Calculated properties

crystal & symmetry & method & result \\
\hline
CdTl$_{2}$In & No. 225 & r2SCAN meta-GGA & atomic volume 27 Å^3/atom \\
Ti$_{3}$AuO & No. 221 & r2SCAN meta-GGA & magnetic moment per atom 0.4 μB per atom \\